r2SCAN+rVV10 predicts that the (101) surface of defect chalcopyrite HgIn2Te4 in I-4 has a surface formation energy of 0.42 J m-2.

DFT-r2SCAN predicts that TaHf$_4$C$_4$ in No. 87 has a density of 12.90 g cm⁻³, an energy relative to competing phases of 83 meV per atom, a cohesive energy of the solid of 8.01 eV/atom and a DOS(E$_F$) of 0.43 per eV per atom.

DFT-r2SCAN gives Nb$_2$TaC$_2$ in No. 166 a bulk modulus of 264 GPa.

r2SCAN+U with independent particles and HSE06's gap, at long wavelengths predicts that inverse spinel Fe$_2$NiO$_4$ in No. 74 (gap: HSE06, wavelength: 589, thickness: 50) has an independent-particle refractive index in the long-wavelength limit of 2.26 and a Δn(ω→0) in the IPA of 0.070. When Fe2NiO4 (trevorite, Fd-3m) is measured, the refractive index is 2.3 (at 589 nm).

r2SCAN+U predicts that Cr5(PO4)4 in P-1 has a bulk modulus of 90 GPa.

DFT-r2SCAN predicts that a (331) slab of W$_2$Sc in No. 227 has a surface formation energy of 2.64 J m-2.

r2SCAN+rVV10 gives kesterite-type ZnCu$_2$SiS$_4$ an elastic shear modulus of 38 GPa and a Young's modulus (Y) of 101 GPa.

DFT-r2SCAN predicts that a (10$\bar{1}$0) slab of GaCu$_2$Sc$_3$ in No. 164 (remark: perhaps lowered by a distortion) has a surface formation energy of 1.41 J m-2.

r2SCAN+rVV10 predicts that Ga$_2$TeSe$_2$ in No. 109 has a density of 4.98 g cm⁻³, an energy relative to competing phases of -10 meV per atom and a cohesive energy of the solid of 3.38 eV/atom.

r2SCAN+rVV10 gives BeZn$_3$Te$_4$ in No. 121 (temperature: 300) a r2SCAN-BTE phonon thermal conductivity at 300 K, maximised over all directions of 16.30 W/(m·K), a lattice contribution to the thermal conductivity at 300 K (directional average, single isotope per element, r2SCAN + BTE) of 16.64 W/(m·K), a four-phonon scattering fraction for heat-carrying modes at 300 K from the Boltzmann transport equation with r2SCAN of 14.0 %, a r2SCAN BTE mean free path Λ$_{50}$ at 50% thermal conductivity accumulation at 300 K of 359.6 nm, a κ$_L$ along a at 300 K (BTE, r2SCAN) of 16.30 W/(m·K) and a b-axis lattice thermal conductivity at 300 K from the Boltzmann transport equation with r2SCAN of 16.30 W/(m·K).

DFT-r2SCAN gives a (101) slab of MoNbB in No. 63 a WF of 4.53 eV.

r2SCAN+rVV10 gives CuY$_5$Te$_4$ in No. 87 a r2SCAN BTE mean free path Λ$_{50}$ at 50% thermal conductivity accumulation at 300 K of 28.1 nm and a Γ$_{4ph}$/Γ$_{total}$ of heat-carrying phonons (r2SCAN+vdW, 300 K) of 13 %.